## zinc-blende mercury telluride, silicon at the tellurium position, 1 of 27 replaced
DFT (LDA) results
remark: doubtful: it includes the strain energy of another functional's geometry
substitution energy: 1.5 eV